{"compound": "Co1 I4 Zn1", "space_group": "#88", "method": "r²SCAN+U+rVV10", "net magnetic moment μ [μB/atom]": 0.00}
{"compound": "Ca6 In5 N1", "space_group": "#167", "method": "DFT (r2SCAN)", "shortest Ca–N distance [Å]": 2.48, "closest In–In contact distance [Å]": 3.02}
{"compound": "O4 Pd1 Te1", "space_group": "#60", "method": "DFT (r2SCAN)", "average Bader volume of Pd [Å³]": 14.0, "average Bader volume of Te [Å³]": 9.2, "average Bader volume of O [Å³]": 12.2}
{"compound": "P2 Sb1 Y4", "space_group": "#63", "method": "r²SCAN+rVV10", "C11 [GPa]": 146, "C12 [GPa]": 55.8, "C13 [GPa]": 41.4, "C22 [GPa]": 112, "C23 [GPa]": 61.1, "C33 [GPa]": 128}
{"compound": "C5H9DyN2O8", "space_group": "#20", "method": "r²SCAN+rVV10", "C 2p orbital occupancy per atom": 2.0, "occupied C 2p band centre relative to the VBM [eV]": -5.53, "O 2p orbital occupancy per atom": 4.7, "occupied O 2p band centre relative to the VBM [eV]": -2.60}
{"compound": "C4H10Sb", "space_group": "#2", "method": "r²SCAN+rVV10", "average Bader volume of C [Å³]": 10.4, "average Bader volume of Sb [Å³]": 30.8, "average Bader volume of H [Å³]": 7.1}
{"compound": "Co1 H3 Sc1", "space_group": "#63", "method": "DFT (r2SCAN)", "zz component of the Sc electric-field-gradient tensor in its principal axis system [×10²¹ V/m²]": -1.76, "(Vxx − Vyy)/Vzz at the Sc site": 0.38, "Sc NQCC (absolute value) [MHz]": 9.36, "highest pure quadrupole resonance frequency of scandium [MHz]": 1.98, "zz component of the Co electric-field-gradient tensor in its principal axis system [×10²¹ V/m²]": 2.25, "(Vxx − Vyy)/Vzz at the Co site": 0.57}
{"compound": "double perovskite LiSm2OsO6", "method": "r²SCAN shifted to the HSE06 gap", "principal index of refraction at λ = 589 nm with vibration direction 5° from c": 2.25, "real part of the refractive index at 589 nm with the electric field 36° off the a axis": 2.30, "n(589 nm) at 15° from the b axis": 2.40}
{"compound": "Ca2 In1 O5 Sc1", "space_group": "#36", "method": "DFT (r2SCAN)", "shortest Sc–O distance [Å]": 1.99, "shortest In–O distance [Å]": 2.08, "shortest Ca–O distance [Å]": 2.33}
{"compound": "Dy5Si3B", "space_group": "P63/mcm", "method": "DFT (r2SCAN)", "L* (CIELAB colour)": 73, "a*": 0.00, "b* value": 1, "chroma in the CIE L*a*b* colour space": 1}
{"compound": "Cl2 I4 Rb2 V1", "space_group": "#12", "method": "r²SCAN+U+rVV10", "E above hull [meV atom⁻¹]": 82, "ρ [g/cm^3]": 4.21, "E_form (SOC) [eV per atom]": -1.240}
{"compound": "Suzuki-type Li6MgCl8", "method": "DFT (r2SCAN)", "DOS effective mass md* of the conduction band [m_e]": 0.43, "Nc at 300 K [cm⁻³]": 7.2e+18, "energy distance from the lowest conduction band to the next [eV]": 0.54, "mh* [m_e]": 2.2, "density-of-states mass md* for holes [m_e]": 11, "Nv at 300 K [cm⁻³]": 8.9e+20}